Within r²SCAN+rVV10, a rearranged form of amorphous HfO2 with F, after replacing 5.0 O per nm² by 2 F each (1.20 nm² cell) (remark: a rebuilt layer, which a real surface needn't reach; from a provisional projection; one patch of a glass that a learned potential made) is found to have a F-Hf ICOHP (avg.), added F attached to 2 Hf of -4.09 eV and a mean F-Hf bond order (ICOBI) for added F bonded to 2 Hf of 0.41.